Calculated properties

SnHf$_{2}$S$_{4}$TeSe (Cm); rev-vdW-DF2; volume 25 Å³/atom
O1-nickel(IV) oxide, +0.8% axial strain in the [1$\bar{1}$00] direction; r2SCAN+D3(BJ); volume 10 Å³/atom
calcium magnesium nitride (P$\bar{3}$m1), -0.75% axial strain in the [0001] direction; DFT (r2SCAN); volume 13 Å³/atom
GaNaSi (P6$_{3}$/mmc); PET-MAD-S 1.6 (machine-learned potential); volume 22 Å³/atom
calcium zinc oxysulfide (P6$_{3}$mc), +0.75% axial strain in the [11$\bar{2}$0] direction; DFT (LDA); volume 16 Å³/atom
AuKS$_{2}$ (Pmmm); DFT (r2SCAN); volume 26 Å³/atom
NiCo$_{2}$Zr$_{2}$ (Immm); PET-OMat-S (machine-learned potential); volume 15 Å³/atom
AuCd$_{2}$Pd (Fmmm); PET-MAD-S 1.6 (machine-learned potential); volume 18 Å³/atom
ordered Hf$_{0.75}$Ti$_{0.25}$C (Pm$\bar{3}$m); HSE03; volume 12 Å³/atom
Al$_{3}$Fe$_{4}$ (I4/mmm); r2SCAN+rVV10; volume 13 Å³/atom
Pd$_{2}$Co$_{3}$La (Cmmm), -3% axial strain in the [010] direction; hybrid DFT (HSE06) (remark: doubtful: the cells may be in different spin or electronic states, so their differences needn't come from the stated change); volume 17 Å³/atom
CoAuO$_{2}$ (R$\bar{3}$m); DFT (r2SCAN); volume 11 Å³/atom
ordered Rb$_{0.5}$Cs$_{0.5}$YS$_{2}$ (P$\bar{6}$m2); PBEsol+SOC; volume 27 Å³/atom
SnY$_{2}$N$_{2}$ (I4/mmm); DFT (PBEsol); volume 17 Å³/atom
LiSeO3F (C2/m); vdW-DF3-opt2; volume 14 Å³/atom
CuTiZr (P4/mmm); optB86b-vdW; volume 17 Å³/atom